cubic Fe1 Ga1 Mn1 Pt1 [F-43m, No. 216], keeping the MnFeNiGa lattice | DFT-PBEsol | calculated band gap 0.00 eV
orthorhombic Mo1 Pt4 Ta1 [Pmmm, No. 47] | DFT-HSE06 | calculated band gap 0.00 eV